Calculated properties

compound	symmetry	system	theory	E_ad of H using r²SCAN [eV]	E_ad of N using r²SCAN [eV]	r2SCAN-calculated ΔΔE_ads(H − N) [eV]
TaPd2Pt	I4/mmm, tetragonal	(112) slab	DFT-r2SCAN	-0.53	-0.55	0.02